Simulation summary

## second transition state in the aqueous cleavage of the Si-O bond of Si(OH)2-O in the ring Si(OH)2O(SiH2O)2 (a cluster model of strained SiO2) by two HF, 3 further explicit waters, etchant at 1 mol/L, its parts already together, associative path; at this point: Si-O breaks and 3 H transfers
B3LYP-D4/C-PCM results
r(Si–O_leaving): 1.942 angstrom
imaginary frequency magnitude: 555 cm-1

## intermediate of the gas-phase ligand exchange Si(OCH3)4 + SiH3N(CH3)2 → Si(N(CH3)2)(OCH3)3 + SiH3OCH3, 2S+1 = 1, both reactant-side and product-side bonds present
ωB97X-D3(BJ) results
scissile Si–O bond distance: 1.85 angstrom
Si-O MBO (bond broken on reaction): 0.69
scissile Si–N bond distance: 1.89 angstrom
Si-N MBO (bond broken on reaction): 0.74
r(Si–N) for the bond made in the reaction: 1.88 angstrom
bond order (Mayer) of the Si–N bond formed on going from reactants to products: 0.73

## the product complex of the gas-phase ligand exchange SiH(OCH3)3 + AlH3 → SiH2(OCH3)2 + AlH2(CH3O), singlet
ωB97X-D3(BJ) results
scissile Si–O bond distance: 1.96 angstrom
Si-O MBO (bond broken on reaction): 0.50
scissile Al–H bond distance: 3.52 angstrom
Al-H MBO (bond broken on reaction): 0.00
r(Si–H) for the bond made in the reaction: 1.49 angstrom
bond order (Mayer) of the Si–H bond formed on going from reactants to products: 0.97

## the intermediate in the aqueous cleavage of the Si-O bond of Si(OH)3-OSi(OH)2F (a cluster model of SiO2) by F⁻, 3 further explicit waters, etchant at 1 mol/L, associative path; at this point: adduct
B3LYP-D4/C-PCM results
r(Si–O_leaving): 1.721 angstrom
new Si–F bond length: 1.760 angstrom
angle between the newly bound group and the leaving group at the reaction center: 179 °

## third transition state in the aqueous cleavage of the Si-O bond of Si(OH)3-OPO(OH)2 (a cluster model of phosphosilicate glass) by H2F3⁻, 3 further explicit waters, etchant at 1 mol/L, associative path; at this point: Si-O breaks and H transfer
B3LYP-D4/C-PCM results
r(Si–O_leaving): 2.714 angstrom
imaginary frequency magnitude: 45 cm-1

## the transition state of the gas-phase protolysis Si(OCH3)4 + N2H4 → Si(NHNH2)(OCH3)3 + CH3OH, singlet path
ωB97X-D3(BJ) results
r(Si–O) for the bond being broken: 1.99 angstrom
breaking-bond Si-O MBO: 0.63
r(H–N) for the bond being broken: 1.28 angstrom
breaking-bond H-N MBO: 0.48
length of the developing silicon–nitrogen bond: 1.85 angstrom
Mayer bond order (MBO) of the Si–N bond being formed: 0.94

## fourth transition state in the aqueous cleavage of the Si-O bond of Si(OH)F2-OSi(OH)3 (a cluster model of SiO2) by HO2⁻ (keeping its O-O bond), 3 further explicit waters, etchant at 1 mol/L, associative path; at this point: Si-O breaks
B3LYP-D4/C-PCM results
r(Si–O_leaving): 2.364 angstrom
imaginary frequency magnitude: 82 cm-1

## the intermediate in the aqueous cleavage of the Si-O bond of Si(OH)3-OGe(OH)3 (a cluster model of SiGe's oxide) by H2PO4⁻, 3 further explicit waters, etchant at 1 mol/L, associative path; at this point: adduct
B3LYP-D4/C-PCM results
r(Si–O_leaving): 1.678 angstrom